First-principles data

Ni2CoAl3 (P4/mmm), on the lattice of Pt2CoAl3 / hybrid DFT (HSE06) / theoretical band gap: 0.00 eV
ScInPbBr6 (P312) / SevenNet-l3i5 (machine-learned potential) / c44: 4.63 GPa / ν (Hill average): 0.342 / longitudinal sound velocity vl (polycrystalline): 1.915 km/s / polycrystalline transverse sound velocity: 0.939 km/s / elastic-constant Debye temperature TD: 93.13 K
SnPtS2Se2 (Pm), in the unit cell of TiPtS2Se2 / rev-vdW-DF2 / directionally averaged hole effective mass (harmonic mean): 0.454 m_e
TiMoNiGa5 (Pmm2) / DFT-PBEsol / theoretical band gap: 0.00 eV